r2SCAN run on kappa-Co3AlC (Pm-3m, No. 221) finished: average volume per atom = 10.3 Å³/atom